DFT results

At the PET-OMat-S (machine-learned potential) level, a neutral barium vacancy defect in Ba2 Rh1 in No. 164 (27-atom simulation cell, Ba-rich chemical potentials) shows a formation energy E_f of 2.21 eV.
At the MACE-MPA-0 (machine-learned potential) level, a neutral gallium vacancy defect (site 1 of 2) in As2 Ga2 In3 Sb3 in No. 44 (supercell size: 30 atoms, reference: pure elements) shows a formation energy E_f of 1.64 eV.
At the PET-OMat-S (machine-learned potential) level, a neutral yttrium vacancy defect (next to 1 Bi, 7 Mg and 6 Y) in Bi1 Mg5 Y6 in No. 71 (supercell size: 24 atoms, reference: pure elements) shows a formation energy E_f of 1.37 eV.
At the r2SCAN+SOC level, a neutral cadmium vacancy defect (site 1 of 2) in Cd1 Na1 S3 Sb1 in No. 15 (supercell size: 24 atoms, reference: pure elements) (remark: doubtful: it includes the strain energy of another functional's geometry) shows a formation energy E_f of 3.52 eV.